Computed values

Task: estimate the PET-OMAD-S (machine-learned potential) result for rhombohedral ordered Cd0.8Zn0.2S0.2Te0.8 [R3m].
Answer: lowest optical-branch frequency at the BZ center (negative for an imaginary mode) 22.07 1/cm, orientation-averaged phonon thermal conductivity at 300 K 3.344 W/mK, lattice thermal conductivity κ⊥ (normal to c) at 300 K 3.523 W/mK and average lattice thermal conductivity of the isotopically pure crystal at 300 K 3.390 W/mK

Q: What does r2SCAN meta-GGA give for cubic ScTiRe4 [F-43m]?
A: The lowest optical-branch frequency at the BZ center (negative for an imaginary mode) is 125.8 1/cm.